| formula | symmetry | case | theory | remark | result | lab value |
|---|---|---|---|---|---|---|
| monoclinic Nb2Sr2O7 | C2/m | (110) surface | r2SCAN meta-GGA | - | γ_surf 0.60 J/m2 | - |
| monoclinic Pb3GeO5 | P21 | - | DFT (PBEsol) | - | formation enthalpy -1.35 eV/atom | - |
| hexagonal Ga2CuAgO4 | P-6m2 | - | PBEsol, with the gap widened to HSE06's | - | ε∞ (scissor-corrected to the HSE06 gap) 5.3; static relative permittivity εr with the bandgap opened to match HSE06 10.2 | - |
| monoclinic Ag2Mg7 | C2/m | - | r2SCAN meta-GGA | - | formation enthalpy -0.07 eV/atom | - |
| monoclinic Pt4KO8 | C2/m | - | HSE06 hybrid DFT | - | atomic volume 16.9 Å^3/atom | - |
| rhombohedral Ir3Y | R-3m | (01-12) surface | r2SCAN meta-GGA | - | γ_surf 2.14 J/m2 | - |
| rhombohedral Zr3ScN4 | R-3m | - | r2SCAN meta-GGA | - | elastic shear modulus 163 GPa; Young's modulus 401 GPa | - |
| tetragonal Al2GeSe | P-4m2 | temperature: 300, mass of: Se, mass: 160.0 | Boltzmann equation in r²SCAN, with Se's mass set to 160 | - | orientation-averaged phonon thermal conductivity at room temperature from the Boltzmann transport equation using r²SCAN and a modified mass for one element 20.66 W m-1 K-1; largest eigenvalue of κ_lat (r2SCAN, phonon BTE, T = 300 K, one element's mass altered) 21.56 W m-1 K-1; lowest directional κL at room temperature (r2SCAN, phonon BTE, mass of one element altered) 18.87 W m-1 K-1; κL,max/κL,min at room temperature (r²SCAN, BTE, mass of one element modified) 1.14; κ_lat (avg., isotopically pure, 300 K, r2SCAN-BTE, mass of one element modified) 22.09 W m-1 K-1; mean phonon Γ/ω at room temperature (r2SCAN BTE, atomic mass of one species altered) 0.84 % | - |
| monoclinic AlCdAgTe3 | Cc | - | an optimally tuned hybrid with spin-orbit coupling | - | calculated energy gap 1.65 eV | - |
| orthorhombic Y2Se3 | Fddd | - | perturbation theory (r²SCAN) | - | AMSET input high-frequency relative permittivity 6.3 | - |
| rhombohedral Ga4CdSb4S | R3m | - | r2SCAN meta-GGA | - | magnetic moment 0.00 μB/atom | - |
| monoclinic Cu2PO4F | C2/c | - | r²SCAN+U+rVV10 | - | theoretical density 4.69 g/cm³; signed distance to the hull of all other phases (positive above) -12 meV atom⁻¹ | - |
| BaSr2Nb2O8 | R-3m | - | HSE06 hybrid DFT | - | atomic volume 16.2 Å^3/atom | - |
| trigonal Th2AsON | P3m1 | - | r2SCAN meta-GGA | - | atomic volume 19.9 Å^3/atom | - |
| orthorhombic CdMg3Se4 | Pmn21 | (230) surface | r2SCAN meta-GGA | - | γ_surf 0.46 J/m2 | - |
| orthorhombic SnAg2Cl6 | Pnnm | - | HSE06 hybrid DFT | - | magnetic moment 0.00 μB/atom | - |
| TlPr3O6 | Cmc21 | - | r2SCAN meta-GGA | 4f levels left out | calculated energy gap 2.07 eV | - |
| tetragonal In2Ba4Te2Se5 | P4/mbm | - | AMSET without the carriers' screening of phonons (r²SCAN's bands fitted to HSE06's, with spin-orbit coupling) | - | relative contribution of polar optical phonons to electron scattering in the pure crystal at 600 K 94 %; AMSET peak σS² along the most favourable axis divided by σS² along the least favourable axis at equal n-type doping and 600 K 4.0; (S²σ)_max along the best-performing axis (n-type, T = 600 K, AMSET) 4.4 μW/(cm K²); electron conductivity σn at 600 K (10¹⁹ electrons/cm³, AMSET) 1 S/cm; AMSET-calculated mobility at 600 K for an electron concentration of 10¹⁹ cm⁻³ 1 cm²/(V s) | - |
| tetragonal Ga3K | I-4m2 | - | r2SCAN meta-GGA | - | calculated energy gap 0.42 eV | - |
| jadeite (NaAlSi2O6) | C2/c | - | r2SCAN meta-GGA | - | calculated energy gap 6.35 eV | - |
| monoclinic Sn4SiSe6 | Cc | - | r²SCAN, static, by perturbation theory | - | largest static nonlinear optical coefficient d for parallel polarisations 49.46 pm/V; powder-averaged static SHG coefficient 28.65 pm/V | - |
| rhombohedral BiAg3Te3 | R-3 | - | HSE06 hybrid DFT | - | calculated energy gap 1.28 eV | - |
| tetragonal HgCuAgGeS4 | I-4 | - | HSE06 hybrid DFT | - | calculated smallest valence-to-conduction band separation at the same k-point 1.04 eV | - |
| cubic RhSbTe | P213 | - | AMSET without the carriers' screening of phonons (r²SCAN's bands fitted to HSE06's, with spin-orbit coupling) | - | thermoelectric power from AMSET for 10¹⁹ electrons/cm³ at 600 K -499 uV/K; polar optical phonon scattering rate of electrons in the pure crystal at 600 K 33.1 per ps; relative contribution of polar optical phonons to electron scattering in the pure crystal at 600 K 91 %; electron conductivity σn at 600 K (10¹⁹ electrons/cm³, AMSET) 65 S/cm | - |
| SrPd6Sn4 | P-6m2 | - | r²SCAN+rVV10 | - | formation enthalpy -0.64 eV/atom | - |
| rhombohedral Bi2Sb2Te3Se3 | R3m | - | r²SCAN+rVV10 | - | low-frequency dielectric constant 81.2 | - |
| NbSi2 | Cmcm | - | r2SCAN meta-GGA | - | formation enthalpy -0.40 eV/atom | NbSi2 (P6222): formation enthalpy -32.1 kcal/mol (298 K) |
| tetragonal AlCuOTe | P4/nmm | - | r2SCAN meta-GGA | - | energy width of the hyperbolic regime 0.14 eV; chroma in the L*a*b* color space 11; CIE L* 63; redness (a*) 0.00; b* -11; lowest principal plasma energy 1.46 eV | - |
| Ag2InGaS4 | I-42m | (103) surface | r2SCAN meta-GGA | - | γ_surf 0.46 J/m2 | - |
| tetragonal Hg2AcO | P4/nmm | (103) surface | r2SCAN meta-GGA | - | γ_surf 0.59 J/m2 | - |
| monoclinic As2Se3 | C2/m | - | r²SCAN+rVV10 | - | formation enthalpy -0.12 eV/atom | As2Se3 (phase not stated): formation enthalpy -24.5 kcal/mol (298 K) |
| monoclinic TaBiCaO5 | P21 | (100) surface | r2SCAN meta-GGA | - | γ_surf 0.84 J/m2 | - |